Computed values

BaLu₂O₄ (space group Pnma) / PBE0 / volume: 15 Å³/atom